Calculations on L12 TaIr₃ [Pm3̄m] with r2SCAN meta-GGA (remark: not checked against measurements) yield an A_FS (sum of spin-up and spin-down) of 22.2 Å⁻², a ⟨v_F⟩ of 8.12 ×10⁵ m/s and a density of states at the Fermi level of 0.270 states/(eV atom).
Calculations on LaRh₃Si₂ [P6/mmm] with DFT (PBEsol) (remark: not checked against measurements; the lattice has imaginary phonons at 295 K in one or more functionals) yield an A_FS (sum of spin-up and spin-down) of 18.4 Å⁻², a ⟨v_F⟩ of 7.82 ×10⁵ m/s and a density of states at the Fermi level of 0.258 states/(eV atom).
With HSE06 hybrid DFT, we obtain for L12 NbRu₃ (remark: not checked against measurements; this method has a lower state, which isn't used) an A_FS (sum of spin-up and spin-down) of 62.3 Å⁻², a ⟨v_F⟩ of 7.52 ×10⁵ m/s and a density of states at the Fermi level of 0.833 states/(eV atom).
Calculations on Sc₃MgRu₂ [P4/mmm] with r²SCAN+SOC (remark: not checked against measurements) yield an A_FS (sum of spin-up and spin-down) of 24.6 Å⁻², a ⟨v_F⟩ of 5.47 ×10⁵ m/s and a density of states at the Fermi level of 0.580 states/(eV atom).
With HSE06 hybrid DFT, we obtain for θ-TaN [P-6m2] (remark: not checked against measurements) an A_FS (sum of spin-up and spin-down) of 1.03 Å⁻², a ⟨v_F⟩ of 5.11 ×10⁵ m/s and a density of states at the Fermi level of 0.0207 states/(eV atom).
With r2SCAN meta-GGA, we obtain for LaPt [Cmcm] (remark: not checked against measurements) an A_FS (sum of spin-up and spin-down) of 27.6 Å⁻², a ⟨v_F⟩ of 6.40 ×10⁵ m/s and a density of states at the Fermi level of 0.732 states/(eV atom).
Calculations on D019 Al₃Y with TASK (remark: not checked against measurements) yield an A_FS (sum of spin-up and spin-down) of 17.3 Å⁻², a ⟨v_F⟩ of 7.71 ×10⁵ m/s and a density of states at the Fermi level of 0.300 states/(eV atom).
With HSE06 hybrid DFT, we obtain for B2 MgAu [Pm3̄m] (remark: not checked against measurements) an A_FS (sum of spin-up and spin-down) of 34.6 Å⁻², a ⟨v_F⟩ of 15.9 ×10⁵ m/s and a density of states at the Fermi level of 0.242 states/(eV atom).
With TASK, we obtain for δ-Ni₂Al₃ [P3̄m1] (remark: not checked against measurements) an A_FS (sum of spin-up and spin-down) of 20.8 Å⁻², a ⟨v_F⟩ of 8.90 ×10⁵ m/s and a density of states at the Fermi level of 0.209 states/(eV atom).
Calculations on B2 PdBe [Pm-3m] with HSE06 hybrid DFT (remark: not checked against measurements; the lattice has imaginary phonons at 295 K in one or more functionals) yield an A_FS (sum of spin-up and spin-down) of 36.2 Å⁻², a ⟨v_F⟩ of 10.0 ×10⁵ m/s and a density of states at the Fermi level of 0.432 states/(eV atom).
Calculations on CaAg [Cmcm] with DFT (PBEsol) (remark: not checked against measurements) yield an A_FS (sum of spin-up and spin-down) of 22.6 Å⁻², a ⟨v_F⟩ of 6.73 ×10⁵ m/s and a density of states at the Fermi level of 0.668 states/(eV atom).
With LAK, we obtain for h-Al₂Ti (cell chosen so that a < b) (remark: not checked against measurements) an A_FS (sum of spin-up and spin-down) of 16.3 Å⁻², a ⟨v_F⟩ of 5.15 ×10⁵ m/s and a density of states at the Fermi level of 0.350 states/(eV atom).